[phonons alone in PBEsol, at 300 K] La4NdRu4As2P2O6 (I4/mmm): electron mean free path at room temperature = 10.3 nm
[phonons alone in PBEsol, at 300 K] Dy2IrAg (Fm-3m): electron mean free path at room temperature = 8.3 nm
[phonons alone in r2SCAN, at 300 K] tetragonal DyCoGa₅ (P4/mmm): electron mean free path at room temperature = 12.5 nm
[phonons alone in PBEsol, at 300 K] hexagonal YSc₂Ti₃B₁₂ (P6/mmm): electron mean free path at room temperature = 16.6 nm
[phonons alone in PBEsol, at 300 K] Ti4B2C2O (P-3m1): electron mean free path at room temperature = 15.2 nm
[phonons alone in PBEsol, at 300 K] orthorhombic Sc₂Au₃Ga₅ (Cmc2₁): electron mean free path at room temperature = 7.8 nm
[phonons alone in PBEsol, at 300 K] monoclinic MgHf₂N₃ (C2/m): electron mean free path at room temperature = 7.0 nm
[phonons alone in PBEsol, at 300 K] fluorite-type CuAl2 (Fm-3m): electron mean free path at room temperature = 24.5 nm
[phonons alone in PBEsol, at 300 K] BaCaN4 (C2/m): electron mean free path at room temperature = 5.5 nm
[phonons alone in PBEsol, at 300 K] hexagonal Ni₆Si₂B (P6̄2m): electron mean free path at room temperature = 5.3 nm